At the DFT (r2SCAN) level, AuAg₂Mg₄Ba [#166] shows a formation energy of -0.25 eV/atom.